DFT results

We ran DFT (r2SCAN) on MnIrO4 (Cmmm) and found that its volume is 10.1 Å³/atom.
When Cu5CoGa2S8 (I-4m2) is calculated with DFT (r2SCAN), the volume is 18.0 Å³/atom.
We ran strained cells' stresses (r²SCAN+rVV10) on MgCd<sub>7</sub>Te<sub>16</sub> (No. 2) (temperature: 900, bands: hse06, carriers: electrons, doping: 19) and found that its longitudinal elastic stiffness given to AMSET is 71 GPa.
We ran DFT (r2SCAN) on Li<sub>2</sub>Ti<sub>2</sub>CoIrSi<sub>2</sub> (No. 122) and found that its volume is 12.4 Å³/atom.
We ran DFT (r2SCAN) on the (201) surface plane of Ti<sub>8</sub>NbGa<sub>2</sub>SbH<sub>3</sub> (No. 123) and found that its specific surface energy is 1.80 J/m².
When Hf(CN<sub>2</sub>)<sub>2</sub> (No. 70) is calculated with DFT (PBEsol), the bulk elastic modulus is 162 GPa.
When Mg2IrTcO6 (P-1) is calculated with DFT (r2SCAN), the formation energy from the elements is -1.91 eV/atom.
When ZrSi2 (Cmcm) is calculated with DFT (r2SCAN), the formation energy from the elements is -0.66 eV/atom. Experiment gives it a formation enthalpy of -151 kJ/mol (C49, 298 K).